{"formula": "HfVCo2Si2", "sg": "Pmn21", "xc": "DFT-LDA", "remark": "doubtful: it includes the strain energy of another functional's geometry", "mixing energy relative to HfCoSi and VCoSi in the Pnma structure [meV per atom]": 32.55}